Calculated properties

Task: estimate the GGA-PBEsol result for K$_2$BaMoWO$_8$ (R3m, rhombohedral) (remark: doubtful: the cell and its end members may not have kept one structure).
Answer: energy relative to the composition-weighted average of K$_2$BaMo$_2$O$_8$ and K$_2$BaW$_2$O$_8$ in their R$\bar{3}$m forms 0.108 meV per atom